DFT results

compound, case, method, remark, result
clean Mo(110), "ordered monolayer of the thiol C12H26S (R-SH → RS* + ½ H2, R = dodecyl), grafting density 4.09 molecules/nm², 2 per simulation cell", rev-vdW-DF2, this kind of calculation missed its lab check; such changes were mostly too negative, coating-induced work function change -1.94 eV
β-Si3N4(0001) with 6.0 OH and 6.0 NH per nm², "ordered monolayer of the silanetriol C12H28O3Si (O-H* + R-Si(OH)3 → O-Si(OH)2R* + H2O, R = dodecyl), 4 molecules per nm², 2 per cell", r²SCAN+rVV10 on rev-vdW-DF2 geometries, this kind of calculation missed its lab check; such changes were mostly too negative; the silanes aren't cross-linked, "change in work function after coating, taken as the vacuum-level step with band bending neglected -1.63 eV"
"SiO₂(101) (α-cristobalite, 4.9 single Si-OH/nm²)", "ordered monolayer of the silanetriol C10H7F17O3Si (O-H* + R-Si(OH)3 → O-Si(OH)2R* + H2O, R = 1H,1H,2H,2H-perfluorodecyl), grafting density 2.45 molecules/nm², 1 per simulation cell", optB88-vdW on rev-vdW-DF2 geometries, this kind of calculation missed its lab check; such changes were mostly too negative; the silanes aren't cross-linked, "change in work function after coating, taken as the vacuum-level step with band bending neglected 0.88 eV"
clean Co(0001), "ordered monolayer of the phosphonic acid C2H7O3P (R-PO(OH)2 → RPO3H* + ½ H2, R = ethyl), grafting density 3.17 molecules/nm², 1 per simulation cell", rev-vdW-DF2, this kind of calculation missed its lab check; such changes were mostly too negative, coating-induced work function change -1.53 eV
bare Ag(111), "ordered monolayer of the thiol C18H38S (R-SH → RS* + ½ H2, R = octadecyl), 3.97 molecules per nm², 2 per cell", r²SCAN+rVV10 on rev-vdW-DF2 geometries, this kind of calculation missed its lab check; without the metal adatoms that real thiolates bind; such changes were mostly too negative, coating-induced work function change -0.70 eV
adsorbate-free TiN(100), "ordered monolayer of the phosphonic acid C12H27O3P (R-PO(OH)2 → RPO3* + H2, R = dodecyl), grafting density 4.48 molecules/nm², 2 per simulation cell", optB88-vdW on rev-vdW-DF2 geometries, this kind of calculation missed its lab check; such changes were mostly too negative; noisy by about 0.05 eV, coating-induced work function change 1.86 eV
bare (001)-oriented monoclinic WO₃ surface, "ordered monolayer of the amine C6H7N (R-NH2 → RNH2*, R = phenyl), grafting density 1.84 molecules/nm², 1 per simulation cell", r²SCAN+rVV10 on rev-vdW-DF2 geometries, this kind of calculation missed its lab check; such changes were mostly too negative, "change in work function after coating, taken as the vacuum-level step with band bending neglected -1.05 eV"
bare (001)-oriented monoclinic HfO₂ surface, "ordered monolayer of the thiol C2H6S (R-SH → RS* + H*, R = ethyl, H* on a surface anion), grafting density 3.79 molecules/nm², 1 per simulation cell", rev-vdW-DF2, this kind of calculation missed its lab check; such changes were mostly too negative, "change in work function after coating, taken as the vacuum-level step with band bending neglected -1.24 eV"
bare Cu(100), "ordered monolayer of the alkyne C6H10 (R-C≡CH → RCC* + ½ H2, R = butyl), 4.51 molecules per nm², 2 per cell", optB88-vdW on rev-vdW-DF2 geometries, this kind of calculation missed its lab check; such changes were mostly too negative; noisy by about 0.05 eV, coating-induced work function change -1.68 eV
adsorbate-free anatase TiO₂(101), "ordered monolayer of the carboxylic acid C7H6O2 (R-COOH → RCOO* + H*, R = phenyl, H* on a surface anion), grafting density 2.58 molecules/nm², 1 per simulation cell", rev-vdW-DF2, this kind of calculation missed its lab check; such changes were mostly too negative, "change in work function after coating, taken as the vacuum-level step with band bending neglected -1.47 eV"
bare α-Al₂O₃(0001) slab, "ordered monolayer of the thiol C6HF5S (R-SH → RS* + H*, R = pentafluorophenyl, H* on a surface anion), grafting density 2.56 molecules/nm², 1 per simulation cell", BEEF-vdW on rev-vdW-DF2 geometries, this kind of calculation missed its lab check; such changes were mostly too negative, "change in work function after coating, taken as the vacuum-level step with band bending neglected 0.67 eV"
bare Rh(111), "ordered monolayer of the thiol C12H26S (R-SH → RS* + ½ H2, R = dodecyl), 5.36 molecules per nm², 1 per cell", BEEF-vdW on rev-vdW-DF2 geometries, this kind of calculation missed its lab check; such changes were mostly too negative, coating-induced work function change -1.81 eV